Computed values

A surface Si atom (bonded to 3 Ge, and to O of the adsorbate; 0.6 Å below the adsorbate-free surface's top heavy atom) beside intact adsorbed CO2 on clean, dimerized Si0.5Ge0.5(100) with p(2x2) dimer buckling (0.82 nm⁻² coverage) was studied in r²SCAN on r²SCAN+rVV10 geometries (remark: one random arrangement of the alloy), where its Bader charge of Si (ground state) equals 0.96 e and its Bader charge of Si (with the core hole, counting its charge) equals 0.27 e. Within r²SCAN, silicon at the boron position neighboring oxygen at the nitrogen position in cubic BN (charge 0, atom: Si with 1 O at 1.68 Å, 3 N at 1.73 to 1.91 Å and 1 B at 2.05 Å, part of the defect) is found to have a Bader charge of Si (ground state) of 2.90 e. Within r²SCAN, Ti on Si's site next to a vacancy of C in 4H-SiC (P63mc) (4H polytype, charge -2, on the C site with 4 Si at 1.88 to 1.90 Å and the Si site with 4 C at 1.88 to 1.89 Å) is found to have a Bader charge of Si (mean over 3 atoms 2.1 Å from the defect's centre) of 1.66 e, a Bader charge of C (mean over 3 atoms 2.6 Å from the defect's centre) of -2.59 e, a Bader charge of C (one atom 3.0 Å from the defect's centre) of -2.74 e, a Bader charge of C (mean over 2 atoms 3.2 Å from the defect's centre) of -2.74 e, a Bader charge of Si (mean over 4 atoms 3.3 Å from the defect's centre) of 2.74 e and a Bader charge of C (mean over 2 atoms 3.5 Å from the defect's centre) of -2.73 e.